amorphous Ga-Zn oxide (Ga:Zn = 1:1), O atom (neighbours Ga at 1.88 Å (which has 4 O), Ga at 1.89 Å (4 O), Zn at 1.92 Å (4 O)), defect-free, quenched sample 6 | r2SCAN ΔSCF (remark: not checked against measurements; a learned potential made the glass) | core-level O 1s binding-energy shift (relative to its element's mean in the defect-free film) 0.20 eV
added Li atom in a-Ir45Ta55, starting positions at the largest voids, after relaxation, mean over sites | RPBE on r2SCAN geometries (remark: not checked against measurements; a learned potential made the glass; some hops end in hardly any well) | solution energy at the easiest hop's saddle (against bulk Li) 1.65 eV
gallium arsenide, vacancy–Zn complex (Va_Ga–Zn_Ga), spin-polarized, total moment 0 μB at charge state -2 and 1 μB at charge state -3 | DFT-HSE06 (remark: the same atoms are lower as another defect; the spin is unsure; a lower electronic state was found; the pair isn't bound at some charges; such values missed their lab check) | relaxation energy (charge -2, from the geometry of charge -3) 0.24 eV | relaxation energy (charge -3, from the geometry of charge -2) 0.89 eV
m-zirconia, vacancy–Si complex (Va_O–Si_Zr), charge +1, spin 1/2, on the O site with 3 Zr at a mean 2.09 Å, about C1 symmetry, nucleus: O with 1 Si at 1.68 Å and 2 Zr at 2.20 to 2.24 Å, 3.78 Å from the atom with the most spin | DFT-HSE06 (remark: this charge is never the stable one) | isotropic ¹⁷O hyperfine coupling a -5.16 MHz | axial ¹⁷O hyperfine coupling b (A∥ = a + 2b) -1.28 MHz | quadrupole coupling eQVzz/h of ¹⁷O -4.26 MHz | field-gradient asymmetry η 0.62 | net spin on the atom (in its Voronoi cell) 0.018 electrons | net s spin on the atom (in its PAW sphere) 0.001 electrons
InGaZnO4 quenched into the amorphous state at 270 K ps⁻¹, O atom (bonded to 2 In and 1 Ga; 2.35 Å from the defect) at interstitial H (charge +1; as a hydroxyl; nearest metals Ga at 2.4 Å, Zn at 2.5 Å, Ga at 3.2 Å, Ga at 3.3 Å and In at 3.4 Å) | DFT-r2SCAN (remark: such values missed their lab check; a learned potential made the glass) | quadrupole coupling C_Q of ¹⁷O 4.57 MHz | field-gradient asymmetry η 0.60
β-Si3N4(0001) with respective NH2 and NH surface densities of 6.0 and 6.0 nm⁻², reaction N-H* + SiH3Cl → N-SiH3* + HCl (first ligand exchange), simulation box cross-sectional area: 1.50 nm2 | r2SCAN+rVV10 (remark: this method missed its lab check on barriers) | activation barrier (from an intermediate) 0.52 eV | transition-state energy (relative to the separated reactants) 0.00 eV | reverse barrier (from an intermediate) 0.44 eV | overall barrier (largest rise from any state to a later one, desorption included) 0.71 eV
tungsten disilicide (#139), Be at the W position | PBEsol on r2SCAN geometries (remark: not checked against measurements; may not be converged with the cell's size) | solution energy (against bulk Be and bulk W) 3.52 eV
hydroxylated w-ZnO(0001) with a bridging OH coverage of 5.6 nm⁻², surface O atom (bonded to N of the adsorbate; 1.4 Å above the adsorbate-free surface's top heavy atom) beside reacted NF3 (split into NO (with O from the slab, on O) and 3 × F (on Zn)), surface coverage 0.92 nm⁻² | r2SCAN+rVV10 (remark: the slab has an unscreened polarization field; other products may be lower) | bond length O-N (to the adsorbate) 1.17 Å